Simulation summary

PdAuBi6 (R-3), (11-20) surface, 3.5 Å film
functional: PET-OMAD-S (machine-learned potential)
surface energy γ: 0.48 J m⁻²

NiPdCo4 (Amm2), (110) slab, 6.4 Å film
functional: r²SCAN
remark: doubtful: it includes the strain energy of another functional's geometry
surface energy γ: 2.21 J m⁻²

RbAgS3 (C2/c), (001) surface, 10.5 Å film
functional: HSE
surface energy γ: 0.08 J m⁻²

OsTe2 (Pnnm), (100) surface, 21.1 Å film
functional: GGA-PBEsol
surface energy γ: 1.78 J m⁻²

westerveldite (FeAs), (001) slab, 5.9 Å film
functional: PBEsol+SOC
remark: not the ground state
surface energy γ: 1.76 J m⁻²

VTa2Si2 (P4/mbm), (100) slab, 9.7 Å film
functional: N12
surface energy γ: 3.14 J m⁻²

Co2BaF6 (P-31m), (11-20) slab, 10.6 Å film
functional: PET-OMat-S (machine-learned potential)
surface energy γ: 0.47 J m⁻²

TaW2B4 (Immm), (010) surface, 8.0 Å film
functional: SevenNet-l3i5 (machine-learned potential)
surface energy γ: 2.97 J m⁻²

Sc3NiCu2 (Cmmm), (010) surface, 6.7 Å film
functional: LDA
remark: doubtful: it includes the strain energy of another functional's geometry
surface energy γ: 1.53 J m⁻²

Zn2PdY3 (P4/mmm), (110) slab, 9.9 Å film
functional: r²SCAN
surface energy γ: 1.16 J m⁻²

AuRu2Y3 (P4/mmm), (110) slab, 12.0 Å film
functional: MS0
remark: doubtful: it includes the strain energy of another functional's geometry
surface energy γ: 1.50 J m⁻²

ZnPtSr (P4/nmm), (100) slab, 4.3 Å film
functional: r2SCAN+SOC
surface energy γ: 0.82 J m⁻²

Al2Cu3Co2 (R3m), (11-20) slab, 3.9 Å film
functional: EAM (force field)
surface energy γ: 1.71 J m⁻²

Ir2Y5 (C2/c), (001) slab, 3.5 Å film
functional: GGA-PBEsol
surface energy γ: 1.22 J m⁻²

CaZr5N6 (C2/m), (010) surface, 9.7 Å film
functional: r²SCAN
surface energy γ: 3.21 J m⁻²

CoCu2Al (R3m), (11-20) surface, 6.5 Å film
functional: EAM (force field)
surface energy γ: 1.64 J m⁻²

Hg2CdSTe2 (Imm2), (100) slab, 4.5 Å film
functional: PET-OMat-S (machine-learned potential)
surface energy γ: 0.11 J m⁻²

Sc2C (P-3m1), (10-10) slab, 5.7 Å film
functional: MS-PBEl
remark: doubtful: it includes the strain energy of another functional's geometry
surface energy γ: 1.56 J m⁻²

Ca2Sr5 (C2/m), (001) slab, 9.1 Å film
functional: r²SCAN
surface energy γ: 0.47 J m⁻²

PtZnIn (F-43m), (110) surface, 10.9 Å film
functional: HSE12s+SOC
remark: doubtful: it includes the strain energy of another functional's geometry
surface energy γ: 0.97 J m⁻²

Ga3CuGd (I4mm), (100) slab, 8.2 Å film
functional: GGA-PBEsol
surface energy γ: 1.29 J m⁻²

PtRh4Ti5 (P4/mmm), (110) slab, 8.2 Å film
functional: PET-OMat-S (machine-learned potential)
surface energy γ: 1.89 J m⁻²

Zn2IrTa (F-43m), (110) slab, 13.1 Å film
functional: r2SCAN+SOC
remark: doubtful: the cells may differ in a second way, such as a distortion that only some of them made, so their differences needn't come from the stated change
surface energy γ: 2.01 J m⁻²

Sc5SiS5 (C2/m), (100) slab, 5.5 Å film
functional: r²SCAN
surface energy γ: 1.66 J m⁻²